A defect pair of a Ga monovacancy and Te on the P site in zinc-blende gallium phosphide (charge -1, spin 1/2, about Cs symmetry, nucleus: Te with 3 Ga at 2.60 to 2.63 Å, part of the defect, 3.59 Å from the atom with the most spin) was studied in DFT-HSE06 (remark: rough, as it's sensitive to the k-mesh; the isotropic part lacks core polarization; in a test radical the isotropic part was over 25% off the all-electron value), where its A_iso(¹²⁵Te) equals -95.0 MHz and its anisotropic ¹²⁵Te hyperfine constant b (A∥ = a + 2b) equals -15.6 MHz.